* (010)-oriented YF3 surface, top Y atom (originally bonded to 8 F) carrying 1 Cl (the surface has 1 F fewer), surface unit cell of 1.66 nm²: r²SCAN+rVV10 q_Bader(Y) 2.40 e, displacement of the Y atom away from the surface -0.01 Å, shortest Y–surface bond length 2.22 Å, number of surface atoms still bonded to the Y atom 7
* alpha-silicon nitride, point defect Y_Si, 6c site, 4-fold coordinated by nitrogen, average site–N distance 1.74 Å: r2SCAN meta-GGA (remark: this charge state isn't settled) yttrium Bader net charge at a total defect charge of +3 2.14 e
* HfO2 (P42/nmc), Y on Hf's site: r2SCAN meta-GGA yttrium Bader net charge at a total defect charge of -1 2.25 e
* Ge (germanium), point defect Y_Ge: r2SCAN meta-GGA yttrium Bader net charge at a total defect charge of +1 1.66 e, yttrium Bader net charge at a total defect charge of -1 1.70 e
* (111)-oriented bixbyite Y2O3 with a clean surface, top Y atom (originally bonded to 5 O) carrying 1 Me2amd (the surface has 1 H on its O atoms; Me2amd = N,N'-dimethylacetamidinate), surface unit cell of 1.94 nm²: r²SCAN+rVV10 (remark: a state may be metastable) q_Bader(Y) 2.21 e, total ligand charge from Bader analysis -0.81 e, displacement of the Y atom away from the surface 0.03 Å, shortest Y–surface bond length 2.16 Å, number of surface atoms still bonded to the Y atom 5
* ScAl7N8 (Cm), point defect Y_Sc, alloy with an ordered atomic arrangement: r2SCAN meta-GGA yttrium Bader net charge at a total defect charge of 0 1.95 e
* monoclinic gallium(III) oxide, point defect Y_Ga, 4i site, CN = 6 (O), mean d = 2.00 Å: r2SCAN meta-GGA yttrium Bader net charge at a total defect charge of 0 2.24 e
* Cu2O (copper(I) oxide) (Pn-3m), point defect Y_Cu: r2SCAN meta-GGA yttrium Bader net charge at a total defect charge of +2 2.10 e
* α-antimony(III) telluride, point defect Y_Sb: r²SCAN+rVV10 yttrium Bader net charge at a total defect charge of 0 1.81 e
* HfZrO4 (HZO) (Cmmm), point defect Y_Zr: r2SCAN meta-GGA yttrium Bader net charge at a total defect charge of -1 2.26 e